When Zn11NiBa (No. 12) is calculated with r2SCAN, the states at the Fermi level per eV per atom of its element (Ba 5d) is 1.25, the states at the Fermi level per eV per atom of its element (Ni 3d) is 0.89 and the states at the Fermi level per eV per atom of its element (Zn 3d) is 0.009.

When Al6Au12Ag (No. 148) is calculated with r2SCAN, the nearest neighbours (Au–Al) is 2.52 Å and the nearest neighbours (Ag–Au) is 2.89 Å.

When C11H7N (No. 4) is calculated with r²SCAN+rVV10 shifted to the HSE06 gap, the refractive index at 589 nm (along a) is 1.76, the refractive index at 589 nm (along b) is 2.10 and the refractive index at 589 nm (perpendicular to the ab plane) is 2.21.

When GaAgRhLa2 (No. 11) is calculated with r2SCAN, the formation energy is -0.59 eV/atom.

We ran r2SCAN on RhCa2 (No. 225) and found that its daylight through a 10 nm film is 35 % and its mean interband ε2 from 800 to 2500 nm is 10.

When La6SiAs2Te3 (No. 12) is calculated with r²SCAN+rVV10, the volume is 31.8 Å³/atom.

When Ni6MgSc5 (No. 71) is calculated with r2SCAN, the mean Bader charge (Sc) is 1.48 e, the mean Bader charge (Mg) is 1.54 e and the mean Bader charge (Ni) is -1.49 e.

We ran r²SCAN+rVV10 on ScTeCl (No. 59) and found that its energy above hull is 42 meV/atom, its cohesive energy is 4.55 eV/atom, its density is 4.03 g/cm³ and its formation energy with spin-orbit coupling is -1.869 eV/atom.

When SnRb2Br5Cl (No. 107) is calculated with r²SCAN+rVV10, the distance to the next valence band is 0.02 eV.

We ran r²SCAN+rVV10 on KSeBr3 (No. 11) and found that its electrons per atom (filled shells, K 3p) is 6.0, its band centre from the valence band top (filled shells, K 3p) is -12.54 eV, its electrons per atom (filled shells, Se 4p) is 3.8, its band centre from the valence band top (filled shells, Se 4p) is -2.90 eV, its electrons per atom (filled shells, Br 4p) is 5.3 and its band centre from the valence band top (filled shells, Br 4p) is -2.01 eV.

When Ti2NH (P3m1) is calculated with r2SCAN, the quadrupole coupling size (H) is 0.023 MHz and the highest NQR line (H) is 0.018 MHz.

We ran r2SCAN on Al8PtY2 (No. 123) and found that its plasma frequency is 4.92 eV, its rms Fermi velocity is 7.83 ×10⁵ m/s, its resistivity times mean free path is 16.7 ×10⁻¹⁶ Ω m², its lowest plasma frequency is 2.98 eV, its highest plasma frequency is 5.64 eV and its resistivity times mean free path along best axis is 13.1 ×10⁻¹⁶ Ω m².